Calculated properties

According to r²SCAN, a (110)-oriented surface of monoclinic Sc<sub>2</sub>Hf<sub>2</sub>N<sub>3</sub> (#12) (9.1-Å-thick slab) has a mean distance to the nearest neighbour of 2.136 Å, a distance between the film's outermost nuclei of 8.078 Å and a shortest distance between two atoms of 2.036 Å.
According to PBEsol, hexagonal Sc<sub>6</sub>RhAs<sub>2</sub> (#189) has a volume of 19.5 Å³ per atom.
According to PBEsol, a neutral Y vacancy (next to 2 Se and 4 Si) in Y2SiSe (P4/mmm) (32-atom cell) has a density of states within about 0.4 eV of the Fermi level of 0.351 states/eV per atom.
According to r²SCAN+SOC, monoclinic Gd<sub>2</sub>O<sub>3</sub> (remark: doubtful) has a largest spin moment on one atom of 6.733 μB and a largest orbital moment on one atom, in size of 0.005 μB.